Calculated properties

Compound, System, Functional, Remark, "Defect formation energy of the additional N, from N₂ at 0 K, without corrections [eV]"
a shorted capacitor of wurtzite Al0.67Sc0.33N (0001) between Pt(111) electrodes, "8 cation planes thick, ordered alloy with zigzag chains of the rarer cation, fcc Pt strained to fit the film, abrupt single-domain model, polarized from bottom to top, with one added N atom in the top electrode, one per 55 Å², neutral cell", LDA on r2SCAN+rVV10 geometries, not checked against measurements, 0.21